1. LaGeS3 in P21/c, #14, for T = 300 K: r2SCAN phonon thermal conductivity 1.4 W/m-K, lattice thermal conductivity without isotope scattering 1.4 W/m-K, phonon thermal conductivity for a grain size of 100 nm 1.0 W/m-K, lattice contribution to the thermal diffusivity 0.89 mm²/s, isochoric heat capacity per unit volume 1.56 MJ/(m³ K), heat-capacity-weighted anharmonic linewidth (% of frequency) 2.6
2. SrSm2Al2O7 in I4/mmm, #139, for T = 600 K: r2SCAN phonon thermal conductivity 4.0 W/m-K, lattice thermal conductivity without isotope scattering 4.0 W/m-K, phonon thermal conductivity for a grain size of 100 nm 3.4 W/m-K, lattice contribution to the thermal diffusivity 1.2 mm²/s, isochoric heat capacity per unit volume 3.35 MJ/(m³ K), heat-capacity-weighted anharmonic linewidth (% of frequency) 6.1
3. Ni3Cr2O8 in C2221, #20, for T = 300 K: r2SCAN+U κL along a 10 W/m-K, b-axis lattice thermal conductivity 8.6 W/m-K, lattice thermal conductivity κl in the c direction 12 W/m-K
4. CaSnS2F in P4/nmm, #129, for T = 300 K: r2SCAN+rVV10 (remark: metallic, and in good metals electrons carry most of the heat; the lattice part leaves out scattering by electrons, so may be too high) phonon thermal conductivity 4.3 W/m-K, lattice thermal conductivity without isotope scattering 4.4 W/m-K, phonon thermal conductivity for a grain size of 100 nm 3.5 W/m-K, lattice contribution to the thermal diffusivity 2.3 mm²/s, isochoric heat capacity per unit volume 1.91 MJ/(m³ K), heat-capacity-weighted anharmonic linewidth (% of frequency) 2.4